{"compound": "bare W(110)", "system": "surface W atom (bonded to H and 10 W; level with the adsorbate-free surface's top heavy atom; one of 2 alike) beside reacted NH2 (split into NH (on W) and H (on W)), coverage 0.88 per nm²", "method": "RPBE ΔSCF on r²SCAN+rVV10 geometries", "remark": "its lab check passed, but had no case like this; other products may be lower", "W 4f7/2 core-level binding energy relative to EF (calibrated against one experimental peak) [eV]": 31.22, "ΔBE(W 4f7/2) vs. the substrate peak [eV]": -0.17}
{"compound": "W(110)/a-SiO2/W(110) stack with 1.8 extra O atoms per nm²", "system": "W atom (bonded to 1 Si at 2.36 Å and 10 W at 2.66 to 3.26 Å; in the electrode's outer plane) in a stack", "method": "LAK ΔSCF on r²SCAN geometries", "remark": "atoms' shifts narrowly missed their lab check; one small model of the interface; the stack has a lower, rebuilt form", "W 4f7/2 core-level binding energy referenced to EF and calibrated against one experimental peak [eV]": 30.66, "W 4f chemical shift from the mean binding energy in the electrode interior [eV]": -0.51}
{"compound": "Si(100)-p(2×2) (clean, buckled dimers)", "system": "W atom (in C5O5W; bonded to 5 C, and to Si of the surface) of reacted W(CO)6 (split into C5O5W (on Si) and CO (on Si)), coverage 0.85 per nm²", "method": "HSE06 ΔSCF on r²SCAN+rVV10 geometries", "remark": "its lab check passed, but had no case like this; its calibration, in a metal, may not carry over; other products may be lower; less sure for a transition metal in a compound", "tungsten 4f7/2 ionisation energy referred to the adsorbate-free surface's vacuum level after calibration against a single measured line [eV]": 36.70}
{"compound": "amorphous Si3N4 with 4.3 NH2 and 4.3 NH per nm²", "system": "W atom (in C6O6W; bonded to 6 C) of reacted W(CO)6 (inserted into a surface Si-N bond), coverage 0.86 per nm²", "method": "PBEsol ΔSCF on r²SCAN+rVV10 geometries", "remark": "its lab check passed, but had no case like this; one small patch, and a learned potential made the glass; the surface is metastable, as it has a lower form; its calibration, in a metal, may not carry over; other products may be lower; less sure for a transition metal in a compound", "tungsten 4f7/2 ionisation energy referred to the adsorbate-free surface's vacuum level after calibration against a single measured line [eV]": 34.93}
{"compound": "orthorhombic-phase Hf0.5Zr0.5O2 layer contacted on both sides by W(001), with oxygen added at 6.0 atoms nm⁻²", "system": "W atom (bonded to 1 H at 1.86 Å, 2 O at 2.16 to 2.17 Å and 6 W at 2.66 to 3.41 Å; bonded to the added H; in the electrode's outer plane that the polarization points towards) at interstitial H (0.4 Å outside the electrode's outer plane that the polarization points towards) in a stack", "method": "PBEsol ΔSCF on r²SCAN geometries", "remark": "atoms' shifts narrowly missed their lab check; one small model of the interface; the stack has a lower, rebuilt form", "W 4f7/2 core-level binding energy referenced to EF and calibrated against one experimental peak [eV]": 31.35, "shift in the tungsten 4f binding energy from its average in the interior of the electrode in the structure without the defect [eV]": 0.30, "initial-state term of the W 4f XPS chemical shift, measured from the mean peak position within the electrode of the model without the defect [eV]": 0.47, "final-state shift ΔE_final(W 4f) from the defect-free electrode-interior average [eV]": -0.17}
{"compound": "O(2×1)/Mo(110) with threefold-hollow adsorption at θ_O = 0.5", "system": "W atom (in F5W; bonded to 5 F, and to 2 O of the surface) of the adsorbed product of the step WF6 → WF5* + F*, coverage 0.89 per nm²", "method": "RPBE ΔSCF on r²SCAN+rVV10 geometries", "remark": "its lab check passed, but had no case like this; its calibration, in a metal, may not carry over; the product may have lower forms; less sure for a transition metal in a compound", "W 4f7/2 core-level binding energy relative to EF (calibrated against one experimental peak) [eV]": 34.15}
{"compound": "pair of W(110) electrodes separated by amorphous HfO2", "system": "W atom (bonded to 10 W at 2.64 to 3.25 Å and 1 Hf at 2.70 Å; in the electrode's outer plane) in a stack", "method": "PBEsol ΔSCF on r²SCAN geometries", "remark": "atoms' shifts narrowly missed their lab check; one small model of the interface; the stack has a lower, rebuilt form", "W 4f7/2 core-level binding energy referenced to EF and calibrated against one experimental peak [eV]": 30.60, "W 4f chemical shift from the mean binding energy in the electrode interior [eV]": -0.54, "initial-state shift ΔEB of the W 4f level relative to its mean in the interior of the electrode [eV]": -0.47, "total minus initial-state W 4f core-level shift, both referenced to the mean line inside the electrode [eV]": -0.07}
{"compound": "bare Ru(0001) slab", "system": "W atom (bonded to 5 Cl, and to 3 Ru of the surface) of intact adsorbed WCl5, coverage 0.99 per nm²", "method": "PBEsol ΔSCF on r²SCAN+rVV10 geometries", "remark": "its lab check passed, but had no case like this; its calibration, in a metal, may not carry over; at best metastable, as a reacted form is lower; about the mean of a spin-split line; less sure for a transition metal in a compound", "W 4f7/2 core-level binding energy relative to EF (calibrated against one experimental peak) [eV]": 32.00}
{"compound": "bare Rh(111) slab", "system": "W atom (in Cl5W; bonded to 5 Cl, and to 3 Rh of the surface) of reacted WCl6 (split into Cl5W (on Rh) and Cl (on Rh)), coverage 1.01 per nm²", "method": "RPBE ΔSCF on r²SCAN+rVV10 geometries", "remark": "its lab check passed, but had no case like this; its calibration, in a metal, may not carry over; other products may be lower; less sure for a transition metal in a compound", "W 4f7/2 core-level binding energy relative to EF (calibrated against one experimental peak) [eV]": 32.33}
{"compound": "CH3-terminated α-cristobalite SiO2(101) (4.9 Si-CH3/nm²)", "system": "W atom (in F5W; bonded to 5 F, and to C of the surface) of reacted WF6 (split into CH3F5W (with CH3 from the slab, with no bond to the surface) and F (on Si)), coverage 0.61 per nm²", "method": "r²SCAN ΔSCF on r²SCAN+rVV10 geometries", "remark": "its lab check passed, but had no case like this; its calibration, in a metal, may not carry over; other products may be lower; less sure, as electrons probably drifted into a level that the hole pulls down; functionals disagree widely; less sure for a transition metal in a compound", "tungsten 4f7/2 ionisation energy referred to the adsorbate-free surface's vacuum level after calibration against a single measured line [eV]": 43.04}
{"compound": "bare Ir(111)", "system": "W atom (in Cl5W; bonded to 5 Cl, and to 3 Ir of the surface) of reacted WCl6 (split into Cl5W (on Ir) and Cl (on Ir)), coverage 0.98 per nm²", "method": "PBEsol ΔSCF on r²SCAN+rVV10 geometries", "remark": "its lab check passed, but had no case like this; its calibration, in a metal, may not carry over; other products may be lower; less sure for a transition metal in a compound", "W 4f7/2 core-level binding energy relative to EF (calibrated against one experimental peak) [eV]": 32.39}